Computed values

SrGeCl6 (Fm-3m) | HISS (remark: doubtful) | hole effective mass (harmonic mean over directions) 2.117 m0
NaBi2TaO6 (R3) | r²SCAN+D3(BJ)-ATM | hole effective mass (harmonic mean over directions) 2.942 m0
LiCaBN2 (I-4m2) | N12 (remark: doubtful) | hole effective mass (harmonic mean over directions) 3.562 m0
CdSiF6 (Fm-3m) | SCAN+rVV10 (remark: doubtful) | hole effective mass (harmonic mean over directions) 3.933 m0
ordered Mg0.25Hg0.75S (P-4m2) | WC (remark: doubtful: the gap is so narrow that the bands may be inverted) | hole effective mass (harmonic mean over directions) 0.105 m0
CsRbIn2Br6 (Cm) | r²SCAN (remark: doubtful) | hole effective mass (harmonic mean over directions) 1.688 m0
In3Al4P4As3 (R3m) | r²SCAN+SOC | hole effective mass (harmonic mean over directions) 0.243 m0
AgTaCl6 (R-3) | r²SCAN (remark: doubtful) | hole effective mass (harmonic mean over directions) 2.706 m0